Computed values

We ran HSE on AlGa$_{2}$ScO$_{6}$ (R3) and found that its calculated band gap is 5.46 eV.

We ran HSE06@PBE on the (0001) surface of α-Al2O3 (R-3c) (4.3 Å film) and found that its calculated band gap is 5.07 eV. Experimentally, bulk Al2O3 (sapphire, R-3c) has a band gap of 9.0 eV.